Compound  System  Method  Remark  Change in cadmium 3d binding energy from its perfect-crystal value [eV]
sphalerite-type cadmium(II) telluride  defect pair of a H interstitial defect and a H interstitial defect, charge 0, atom: Cd with 4 Te at 2.83 to 2.84 Å, 5.4 Å from the defect  HSE06 ΔSCF on r²SCAN geometries  such values missed their lab check, which had only other elements  -0.01